V6GeSb (Pm-3), neutral Sb-on-Ge antisite, 32-atom cell, from the pure elements
functional: PET-MAD-S 1.6 (machine-learned potential)
defect formation energy: 0.41 eV

Zn$_{2}$SrP$_{2}$ (No. 164), neutral native Zn interstitial (Zn$_{i}$), relative to the pure elements, supercell of 30 atoms
functional: r2SCAN meta-GGA
defect formation energy: 2.60 eV